Computed values

The Li–F complex (LiZn–FO) in InGaZnO4 (space group P2/m) (Ga and Zn ordered in rows, charge +1, spin 1/2, on the O site with 3 In and 1 Zn at a mean 2.12 Å, about Cs symmetry, nucleus: O with 2 Ga at 1.97 Å and 1 Li at 2.13 Å, with the most spin) was studied in DFT-HSE06, where its isotropic ¹⁷O hyperfine coupling a equals -52.2 MHz, its axial ¹⁷O hyperfine coupling b (A∥ = a + 2b) equals -124 MHz, its quadrupole coupling eQVzz/h of ¹⁷O equals -12.5 MHz, its field-gradient asymmetry η equals 0.42, its net spin on the atom (in its Voronoi cell) equals 0.808 electrons and its net s spin on the atom (in its PAW sphere) equals 0.012 electrons.

Within PBEsol on HSE06 geometries, Cr incorporated on the Hf sublattice (CrHf) in monoclinic HfO2 (charge -1, spin 3/2, about C1 symmetry, nucleus: O with 1 Cr at 2.09 Å and 3 Hf at 2.13 to 2.24 Å, 2.09 Å from the atom with the most spin) is found to have an isotropic ¹⁷O hyperfine coupling a of 2.22 MHz, an axial ¹⁷O hyperfine coupling b (A∥ = a + 2b) of 0.91 MHz, a quadrupole coupling eQVzz/h of ¹⁷O of -1.90 MHz and a net spin on the atom (in its Voronoi cell) of 0.012 electrons.

Within r²SCAN on HSE06 geometries, Sb on Zn's site in wurtzite ZnO (space group P63mc) (charge +2, spin 1/2, about C3v symmetry, nucleus: O with 4 Zn at 1.97 to 2.05 Å, 3.11 Å from the atom with the most spin) (remark: this charge is never the stable one; in a test radical the isotropic part was over 25% off the all-electron value) is found to have an isotropic ¹⁷O hyperfine coupling a of -11.7 MHz and an axial ¹⁷O hyperfine coupling b (A∥ = a + 2b) of -2.84 MHz.

Within DFT-HSE06, Fe incorporated on the Ti sublattice (FeTi) in rutile (TiO2) (charge 0, spin 2, about D2h symmetry, nucleus: O with 3 Ti at 1.95 to 1.96 Å, 4.54 Å from the atom with the most spin, mean of 2 alike) is found to have an isotropic ¹⁷O hyperfine coupling a of -0.41 MHz, an axial ¹⁷O hyperfine coupling b (A∥ = a + 2b) of -0.22 MHz, a quadrupole coupling eQVzz/h of ¹⁷O of 1.60 MHz, a field-gradient asymmetry η of 0.70, a net spin on the atom (in its Voronoi cell) of 0.003 electrons and a net p spin on the atom (in its PAW sphere) of 0.001 electrons.